compound  symmetry  system  method  remark  maximum site-projected spin moment [μB]
BaIrPtO$_{6}$ (barium iridium platinum oxide)  P312  -  r²SCAN  -  1.364
Mg$_{2}$Sc$_{2}$MnS$_{6}$ (magnesium scandium manganese sulfide)  C2/m  (110)-oriented surface, 10.4 Å thick layer  r²SCAN  -  4.404
CuO (copper oxide)  P4$_{2}$/mmc  Mo atom occupying a Cu lattice site (MoCu), site fraction 1/16  HSE  -  1.840
Na2Li2IrO4  C2/m  -  GGA-PBEsol  -  0.517
scheelite-type LuVO$_{4}$  -  La atom occupying a vanadium lattice site (La$_\text{V}$), La doping level: 12.5%  GGA-PBEsol  doubtful: the cell's symmetry or starting geometry may have kept it from a lower structure  0.300
TaCo$_{2}$ intermetallic  Fd$\bar{3}$m  -  HSE  -  1.534
SrPtO3  Cmcm  neutral Pt vacancy, 30-atom cell  r²SCAN  -  0.392
V$_{8}$O$_{19}$N  P1  -  LDA+U  -  0.485
NiTeO$_{4}$  P$\bar{1}$  -  mBJ  -  1.798
CaV3O8  C2/m  (110) surface, 14.0 Å film  r2SCAN+rVV10  -  0.810
CuTa2O6  P-1  (100) surface, 14.6 Å film  HSEsol  not the ground state  0.768
Ca2CrTaO6  C2/m  Ti substituting for Cr, 1 in 4  GGA-PBEsol  not the ground state  2.307